Compound & Case & Theory & E$_{vac}$ − E$_{VBM}$ [eV] \\
\hline
GST124 & atomically thin sheet & GGA-PBEsol & 4.8 \\